According to HSE03, nitrogen-site boron (site 2 of 3) in Ti3VCN3 [R3m] (1 in 12) has a density of states within about 0.4 eV of the Fermi level of 0.343 states/eV per atom.
At the r2SCAN+D3(BJ) level, In2SSe2 [C2/m] shows a mean electron effective mass of 0.16 m_e.
At the HISS level, Ti2MoSb [P4/mmm] shows a calculated band gap of 0.00 eV.
At the PET-OMat-S (machine-learned potential) level, FeCo10Ni [Pmm2] shows a volume of 10.8 Å³/atom.
At the vdW-DF-cx level, the (001) surface of TaNb2W8 [C2/m] (20.6 Å film) shows a density of states within about 0.2 eV of the Fermi level of 0.625 states/eV per atom.
At the BEEF-vdW level, CaZrV2O8 [I-4m2] shows a volume of 13.1 Å³/atom.
At the r2SCAN+rVV10 level, bromine-site sulfur in Cs2HfBrI5 [I4mm] (1 in 4) (remark: doubtful: it includes the strain energy of another functional's geometry) shows a substitution energy of 2.39 eV.
According to DFT-HSE06, the (100) surface of CaPtAuAl2 [P4/nmm] (6.4 Å film) (remark: doubtful) has a density of states within about 0.2 eV of the Fermi level of 0.309 states/eV per atom.
According to DFT-HSE06, the CdSnZnO3(010) surface [P21/m] (4.4 Å film) has an electron affinity of 3.56 eV.
At the DFT-r2SCAN level, V4AuAlC2 [P-6m2] shows a volume of 12.1 Å³/atom.
At the DFT-HSE06 level, the (11-20) surface of KTbS2 [R-3m] (4.0 Å film) shows a net magnetic moment of 1.50 μB/atom.
According to DFT-r2SCAN, the (11-20) surface of 2H-BaNiO3 [P63/mmc] (5.6 Å film) has a surface energy of 0.97 J/m2.
According to EAM (force field), the TiCoAl(100) surface [I4mm] (4.2 Å film) has a surface energy of 1.57 J/m2.
At the DFT-r2SCAN level, a neutral zinc-on-magnesium antisite defect in Mg2HgZn2Te5 [Imm2] (30-atom cell, from the pure elements) shows a formation energy of 1.03 eV.
According to DFT-r2SCAN, the GdZnPO(11-20) surface [R-3m] (9.7 Å film) has a surface energy of 1.06 J/m2.
According to DFT-r2SCAN, MgTl2SiSe4 [I-42m] has a formation energy of -0.79 eV/atom.
According to optB88-vdW, TiPt2Cu [P4/mmm] (remark: doubtful: it includes the strain energy of another functional's geometry) has a formation energy of -0.72 eV/atom.
According to DFT-r2SCAN, the Hf2FePtSb2(110) surface [I-42d] (8.8 Å film) has an ionization energy of 4.11 eV.
At the DFT-PBEsol level, tungsten-site tantalum (site 2 of 3) in V6W5Mo [C2/m] (1 in 10) shows a substitution energy of 0.28 eV.
At the EAM (force field) level, the CoPt2Ni3(010) surface [Cm] (5.3 Å film) (remark: doubtful: the cells may differ in a second way, such as a distortion that only some of them made, so their differences needn't come from the stated change) shows a surface energy of 2.48 J/m2.
At the DFT-HSE06 level, the (110) surface of TaFe4Al3 [P4/mmm] (6.2 Å film) shows a calculated band gap of 0.00 eV.
At the DFT-r2SCAN level, Pb2CdTe3 [P-3m1] shows a calculated smallest direct gap of 1.150 eV.
At the PET-MAD-S 1.6 (machine-learned potential) level, Rh2Sn3 [P63/mmc] shows a bulk modulus of 111 GPa.
According to rev-vdW-DF2, sulfur-site chlorine (site 1 of 4) in GeSb2S4 [R3m] (under -0.8% of biaxial strain in the (0001) plane, 6.25% Cl) has a calculated widest gap near the Fermi level of 0.348 eV and a calculated gap between filled and empty levels of 0.000 eV.